DFT results

We ran PBEsol on C on the N site (site 4 of 4) in α-Si$_3$N$_4$ (P31c) (1-in-16 replacement) and found that its substitution energy is 4.15 eV.
We ran PBE+D3(BJ) on Re on the Mo site in WMoS$_3$Se (P3m1) (1-in-4 replacement) and found that its substitution energy is 1.85 eV.
We ran SevenNet-l3i5 (machine-learned potential) on Te on the Cl site in Li$_2$ZnCl$_4$ (I4$_1$/amd) (1-in-16 replacement) and found that its substitution energy is 3.03 eV.
When Si on the P site in SrCuP (P6$_3$/mmc) (1-in-8 replacement) is calculated with revPBE (remark: doubtful: it includes the strain energy of another functional's geometry), the substitution energy is 1.44 eV.
When Y on the Ca site (site 1 of 2) in Ca$_2$WMoO$_8$ (C2) (1-in-4 replacement) is calculated with r2SCAN (remark: doubtful: it includes the strain energy of another functional's geometry), the substitution energy is -0.43 eV.
When In on the Ti site in Mg$_2$TiSiO$_6$ (R3) (1-in-4 replacement) is calculated with PBEsol (remark: doubtful), the substitution energy is 6.99 eV.
When Pb on the In site (site 2 of 2) in ordered In$_{0.4}$Ga$_{0.6}$As (Cm) (1-in-6 replacement) is calculated with revPBE (remark: doubtful: it includes the strain energy of another functional's geometry), the substitution energy is 1.11 eV.
When Fe substituting for Mo in Nb2WMoS8 (Pmm2) (1 in 4) is calculated with SevenNet-0 (machine-learned potential) (remark: doubtful: it includes the strain energy of another functional's geometry), the substitution energy is 2.28 eV.
We ran r2SCAN+rVV10 on F on the O site (3-fold site) in m-ZrO$_2$ (1-in-16 replacement) (remark: doubtful: it includes the strain energy of another functional's geometry) and found that its substitution energy is 1.18 eV.
When Sc on the La site (site 2 of 2) in La$_3$Al$_{11}$ (C2/m) (1-in-6 replacement) is calculated with PBE (remark: doubtful: it includes the strain energy of another functional's geometry), the substitution energy is 0.80 eV.
We ran AM05 on P substituting for C in TiTaC2 (R-3m) (1 in 14) (remark: doubtful: it includes the strain energy of another functional's geometry) and found that its substitution energy is 1.35 eV.
We ran PBE+D3(BJ) on P on the S site in PtSSe (P$\bar{3}$m1) (1-in-8 replacement) and found that its substitution energy is 0.30 eV.